Calculated properties

DFT (LDA) predicts that Hf2Co2Ag intermetallic [P4/mbm] has a density of states within about 0.2 eV of the Fermi level of 0.832 states/eV per atom.

AM05 predicts that calcium silver germanide (CaAg2Ge2) [I4/mmm] (+4.5% biaxial strain in the (001) plane) has a density of states within about 0.2 eV of the Fermi level of 0.310 states/eV per atom.

DFT (r2SCAN) gives MgTiHgGa intermetallic [Pmmm] a density of states within about 0.2 eV of the Fermi level of 0.445 states/eV per atom, a mean Fermi velocity of 4.538 10⁵ m/s, a shear modulus (Hill average) of 50.09 GPa, a Young's modulus (Hill average) of 127.3 GPa, a Poisson's ratio (Hill average) of 0.271 and a longitudinal speed of sound in a polycrystal of 4.453 km/s.

SCAN gives Mg3La3Pt2Li intermetallic [P-62m] a density of states within about 0.2 eV of the Fermi level of 0.706 states/eV per atom.

r²SCAN-L gives Fe [Fm-3m] (+3.6% shear strain between [001] and [110]) a density of states within about 0.2 eV of the Fermi level of 1.195 states/eV per atom, a mean Fermi velocity of 4.120 10⁵ m/s, a spin polarisation near the Fermi level of 20.17 %, a largest spin moment on one atom of 1.041 μB, an energy relative to the unstrained cell of 21.85 meV/atom and a shear stress of 8.096 GPa. Experimentally, unstrained Fe (γ (fcc)) has an ordered moment of 0.7 μB (for Fe, precipitates in fcc copper, 1.5-4.6 K, neutron diffraction).

DFT (LDA) predicts that Mg4Pt3Hg [P4/mmm] has a density of states within about 0.2 eV of the Fermi level of 0.297 states/eV per atom.

hybrid DFT (HSE06) gives PtTlSe [C2/m] a density of states within about 0.2 eV of the Fermi level of 0.089 states/eV per atom.

hybrid DFT (HSE06) predicts that MgNi2Al intermetallic [P4/mmm] has a density of states within about 0.2 eV of the Fermi level of 0.368 states/eV per atom and a mean Fermi velocity of 6.399 10⁵ m/s.